Q: What does r²SCAN give for Y3NbO7 in Pnma?
A: The E_form is -3.64 eV/atom.